Q: What does HSE06 give for calcium zinc phosphate (CaZn2(PO4)2) in P-1, triclinic?
A: The calculated smallest direct gap is 5.87 eV, the mass density is 3.56 g/cm³ and the decomposition energy (negative if stable) is -16 meV/atom.

Q: What does DD-r2SCANH with spin-orbit coupling give for Ag2CdSiSe2S2 in C2?
A: The calculated VBM–CBM gap is 2.1 eV.